Simulation summary

Calculations on loss of one H atom from adsorbed SiH₃ to the surface, forming SiH₂* and H*, on Si-terminated TiSi₂ (C54) (111) with rev-vdW-DF2 yield a Si-H distance in the transition state (breaking bond) of 2.40 Å, a magnitude of the transition state's imaginary frequency (rigid slab) of 62 cm-1, a net Bader charge on the adsorbate in the transition state of -0.66 e and a zero-point correction to the forward barrier of -0.05 eV.